Computed values

optB86b-vdW on r2SCAN geometries run on Cu [Fm-3m], Cu migration by the vacancy mechanism, self-diffusion finished: Q with thermal equilibrium vacancies = 1.87 eV